{"formula": "interstitial oxygen at the interface of Si0.75Ge0.25 grown on (110)-oriented silicon", "case": "at a coverage of 1.19 × 10¹⁴ atoms cm⁻²", "xc": "hybrid DFT (HSE06)", "remark": "the alloy is an ordered stand-in", "E_rel of an interstitial in bulk Si vs. the main interface site [eV]": 0.11, "energy of the interstitial configuration at the interface, measured from the primary interface site [eV]": 0.00, "energy of an interstitial in bulk Si0.75Ge0.25 relative to the main interface site [eV]": 0.01}
{"formula": "Zn0.1875Mg0.8125S/MgS0.6875Se0.3125 on ZnSe(110)", "xc": "HSE06 with spin–orbit coupling", "conduction band step from the first layer to the second layer [eV]": 0.126, "valence band step from the second layer to the first layer [eV]": -0.250, "calculated E_g(first layer) [eV]": 4.116, "calculated E_g(second layer) [eV]": 3.992}
{"formula": "ZrSi2 (021)/ThS2 (001) junction", "xc": "r2SCAN+rVV10", "shortest nearest-neighbor distance across the interface [Å]": 2.20, "interfacial dipole energy [eV]": 1.03}
{"formula": "hydrogen on an interstitial interface site of a TiN(111) film on GaN(10-10)", "case": "at a coverage of 3.03 × 10¹⁴ atoms cm⁻²", "xc": "DFT (r2SCAN)", "remark": "a lone dopant may differ; an idealized interface; this method failed its lab check on Si and Ge", "n-type SBH [eV]": 0.56, "SBH for holes [eV]": 1.79}
{"formula": "a-Si0.6P0.4O2.2/GaN interface", "xc": "r2SCAN with hybrid band edges", "remark": "a learned potential made the glass; this method failed a lab check: barrier for electrons", "ΔE_c (insulator relative to the semiconductor) [eV]": 4.145}
{"formula": "Fm-3m YB12(110) on Fd-3m Gd2Sn2O7(110)", "xc": "r2SCAN+rVV10 with HSE06 band edges", "remark": "this method failed a lab check: a barrier's change between two metals on one substrate; 4f levels left out", "electron barrier height [eV]": 0.93, "hole barrier height [eV]": 3.63}
{"formula": "VP (10-10)/TiAl3 (001) junction", "xc": "r2SCAN+rVV10", "work of interfacial separation [J/m²]": 3.29, "shortest nearest-neighbor distance across the interface [Å]": 2.35, "work function of the film minus that of the substrate [eV]": 0.59}
{"formula": "CdSnP2 (100) on top of AlInAs2 (001) [zincblende (100)], coincidence cell 3", "xc": "r2SCAN+rVV10 with dielectric-dependent hybrid r2SCAN band edges", "remark": "not checked against measurements", "valence band step from the substrate to the film [eV]": -0.11, "conduction band step from the substrate to the film [eV]": -0.41}
{"formula": "Si(001)/TiN(001) heterointerface with Sn atoms occupying Si sites", "case": "at a coverage of 1.35 × 10¹⁴ atoms cm⁻²", "xc": "DFT (r2SCAN)", "remark": "an idealized interface; this method failed its lab check", "n-type SBH [eV]": 0.53, "SBH for holes [eV]": 0.25}
{"formula": "SiO2(amorphous)/HfO2(largely crystalline) with a layer of 75% Zr–25% Sn mixed oxide", "xc": "DFT (r2SCAN)", "remark": "a learned potential made the glass", "ΔV_th [V]": -0.150, "added thickness [Å]": 2.700, "E_form per cation w.r.t. crystalline oxide [eV]": 0.458}
{"formula": "Pbcn W2C(010) on P21 Te2O5(001)", "xc": "r2SCAN+rVV10 with HSE06 band edges", "remark": "this method failed a lab check: a barrier's change between two metals on one substrate", "electron barrier height [eV]": 1.04, "hole barrier height [eV]": 2.29}
{"formula": "AgInSe2 (110)/InGaAs2 (100) [zincblende (110)] junction", "xc": "r2SCAN+rVV10", "work of separation (WoS) [J/m²]": 1.15, "distance between the closest film and substrate atoms [Å]": 2.45, "dipole at the interface [eV]": 0.14}